Simulation summary

## Sc2SeS [R-3m]
r²SCAN results
shear modulus: 51 GPa
elastic modulus (E): 131 GPa

## PdTeCl2 [P-1]
a photodiode's simulation (drift-diffusion, with HSE06's gap and carriers and r²SCAN+rVV10's spectrum) results
remark: for evenly absorbed light, since the calculation absorbs none
photodiode 3 dB bandwidth: 1.99 GHz
photocurrent density at saturation: 1251.5 A/cm²

## Cr3AlMg2S8 [R-3m]
Boltzmann equation in the hybrid HSE06 results
relative weight of the Wigner coherence term in κ_lat at 300 K (BTE with the HSE06 hybrid functional): 1.53 %
mean relative phonon linewidth at 300 K (BTE, HSE06): 0.55 %

## ZnCu2SiSeS3 [Cm]
an optimally tuned hybrid with spin-orbit coupling results
calculated band-gap energy: 2.6 eV

## BiZn2VO6 [P-1]
r²SCAN, of the electrons alone, at long wavelengths results
linear birefringence: 0.070
index of refraction: 2.145

## SnSc2Te4(001) surface [Pnma]
r²SCAN results
specific surface energy: 0.4 J/m²

## Zr7Te [Fm-3m]
the Boltzmann equation for a metal (r²SCAN, scaled by Ziman's formula, with PBEsol's spin-orbit correction) results
ρph(77 K) from Ziman's resistivity formula: 8.69 μΩ-cm

## H3O2 [C2/c]
HSE06 results
calculated band-gap energy: 6.2 eV

## SnHgBa [P63/mmc], gap: HSE06
Meep, on r²SCAN+rVV10 results
two-pitch best-focus delta of the mask: 14.9 nm
contrast of the reticle's dense line/space pattern: 93.7 %

## Ti2InC [P63/mmc]
r²SCAN results
phonon-limited resistivity at 300 K along the most conductive direction (r2SCAN, with any spin-orbit correction): 8.73 μΩ-cm

## SnAuLa [P63mc]
r²SCAN results
mean atomic volume: 26 Å³ per atom

## Sb3O3S [R-3]
r²SCAN results
enthalpy of formation: -0.9 eV atom⁻¹